Simulation summary

A neutral N vacancy defect (VN) in Al8NP7 (P-4m2) (64-atom cell, from the pure elements) was studied in LDA (remark: doubtful: it includes the strain energy of another functional's geometry), where its E_form equals 4.79 eV. Within HSE, a neutral Sc vacancy defect (VSc) (site 1 of 2) in Sc3FeC3 (Cmcm) (28-atom cell) is found to have a D(E) averaged from about 0.4 eV below to about 0.4 eV above EF of 0.238 states/eV per atom, a degree of spin polarisation around EF of 45.27 %, a net μ_spin per cell of 8.938 Bohr magnetons and a maximum local spin moment of 1.820 Bohr magnetons. Within GGA-PBEsol, the (100) CsNaSb surface (I4/mmm) (10.9 Å film) is found to have a surface formation energy of 0.30 J/m^2. Within GW (G0W0@r2SCAN), Ca4Te3Se (Pm-3m) is found to have a computed largest energy gap near the Fermi level of 3.045 eV and a computed HOMO-LUMO energy gap ΔEHL of 3.045 eV. A K-for-Cs substitution (KCs) in CsMg2Zn2As3 (P-4m2) (1 in 4) was studied in PBEsol+D3(BJ) (remark: doubtful: it includes the strain energy of another functional's geometry), where its substitution energy equals 0.47 eV. Within GGA-PBEsol, BaGdO3 (R-3c) is found to have a lowest zone-center optical phonon frequency (negative if imaginary) of -42.23 cm^-1. Within GGA-PBEsol, Ca6TiO8 (Fm-3m) is found to have a static relative permittivity of 16.2. Within GGA-PBEsol, V5MoFe4 (P4/mmm) is found to have a bulk modulus B of 234 GPa.